[PBEsol] rutile-phase TiO2 containing 1 Be and 2 Sb in place of Ti atoms per 8 formula units, lowest arrangement found, stress-free, space group P1 (remark: not checked against measurements; the rutile cell is partly reconstructed): calculated electronic band gap = 1.84 eV
[HSE06 on r2SCAN+rVV10 geometries] lutetium-doped tetragonal ZrO2 (space group P42/nmc) with Lu on 6.25% of its cation sites and compensating vacancies on 1.56% of its O sites, clamped to the polar phase's (111) plane at +2% biaxial strain, in its own lowest orientation, one quasi-random Zr30Lu2O63 cell (remark: not checked against measurements; the tetragonal cell is distorted, and is tetragonal only on average): calculated electronic band gap (counting any defect levels) = 5.59 eV
[HSE06 on r2SCAN+rVV10 geometries] polar orthorhombic (Pca2_1) Hf0.5Zr0.5O2, V on 12.5% of cation sites, compensating cation vacancies on 3.12% of cation sites, stress-free, one quasi-random Zr14Hf13V4O64 cell, uniform polarization reversal with the polar and spacer layers swapping roles: calculated electronic band gap (at the transition state) = 3.13 eV
[HSE06 on r2SCAN+rVV10 geometries] perovskite compound BaTiO3, (001) film at -1% biaxial strain, space group Cm (remark: not checked against measurements; functionals give different space groups): calculated electronic band gap = 3.57 eV
[r2SCAN+rVV10] Pca2₁ ZrO2 with 3.12% Ba on cation sites, compensated by vacancies on 1.56% of O sites, clamped to the polar phase's (001) plane at +3% biaxial strain, in its own lowest orientation, one quasi-random Zr31BaO63 cell (remark: not checked against measurements): calculated electronic band gap (counting any defect levels) = 4.21 eV
[r2SCAN+rVV10] AlN:Cr (41.7 cat%), layered hexagonal structure with the layers fixed flat, stress-free, one quasi-random Al28Cr20N48 cell (remark: the same calculation in HSE06 missed its lab check; an electronic state is unsure; a structure has almost no gap, so the k-mesh may be too coarse): calculated electronic band gap (counting any defect levels) = 0.05 eV
[HSE06 on r2SCAN+rVV10 geometries] polar orthorhombic (Pca21) ZrO2 with Ca on 3.12% of the cation sites and Ta on 6.25% of the cation sites, stress-free, one quasi-random Zr29Ta2CaO64 cell, uniform polarization reversal with oxygen crossing the cation planes, through Pbcm: calculated electronic band gap (at the transition state) = 5.21 eV
[PBEsol] gallium-doped tetragonal Hf0.75Zr0.25O2 (space group P42/nmc) with Ga on 6.25% of its cation sites and compensating vacancies on 1.56% of its O sites, stress-free, one quasi-random Hf23Zr7Ga2O63 cell (remark: not checked against measurements; the tetragonal cell is distorted, and is tetragonal only on average; the atoms moved further after the cell was relaxed, which leaves some stress): calculated electronic band gap (counting any defect levels) = 4.00 eV
[rev-vdW-DF2 with spin-orbit coupling] an 8-layer stack of WSe2 in AbA BcB CaC AbA BcB CaC AbA BcB stacking, sites lettered from the bottom, anions in capitals (remark: not checked against measurements): calculated electronic band gap = 0.68 eV
[HSE06 on r2SCAN+rVV10 geometries] wurtzite AlN with Mg on 4.17% of the cation sites and Sn on 4.17% of the cation sites, stress-free, one quasi-random Al44Mg2Sn2N48 cell, uniform polarization reversal through the layered hexagonal structure: calculated electronic band gap (at the transition state) = 3.98 eV
[rev-vdW-DF2] parallel two-layer stack with InSe (AbbA) below and CdBr2 (BcA) above, sites lettered from the bottom, anions in capitals, strained to a common lattice (remark: not checked against measurements): calculated electronic band gap = 1.43 eV
[r²SCAN] Pca2₁ HfO2 with 12.5% Gd on cation sites, compensated by vacancies on 3.12% of O sites, (001) film at -2% biaxial strain, one quasi-random Hf28Gd4O62 cell (remark: not checked against measurements; 4f levels left out): calculated electronic band gap (counting any defect levels) = 4.37 eV
[r2SCAN+rVV10] 180° domain wall on (110) in polar orthorhombic (Pca21) HfO2, with the tetragonal pattern reversed and the polar layers shifted by half a cell (remark: not checked against measurements): calculated electronic band gap (of a single domain, on the supercell's k-mesh) = 4.99 eV, calculated electronic band gap (with the walls, on the supercell's k-mesh) = 4.34 eV, upward shift of the valence band top from its single-domain position = 0.26 eV, ΔE_CBM (vs. single domain) = -0.39 eV
[HSE06] polar orthorhombic (Pca21) HfO2 with Sc on 6.25% of the cation sites and F on 3.12% of the anion sites, stress-free, one quasi-random Hf30Sc2O62F2 cell (remark: not checked against measurements): calculated electronic band gap (counting any defect levels) = 6.08 eV
[HSE06 on r2SCAN+rVV10 geometries] polar orthorhombic (Pca21) HfO2 with Ga on 12.5% of the cation sites and Ta on 12.5% of the cation sites, stress-free, one quasi-random Hf24Ga4Ta4O64 cell, uniform polarization reversal with oxygen crossing the cation planes, through Pbcm: calculated electronic band gap (at the transition state) = 5.11 eV
[LDA] P21/c HfO2 with 6.25% of the cations replaced by Ti, clamped to the polar phase's (001) plane at +1% biaxial strain, in its own lowest orientation, one quasi-random Hf30Ti2O64 cell (remark: not checked against measurements): calculated electronic band gap (counting any defect levels) = 3.03 eV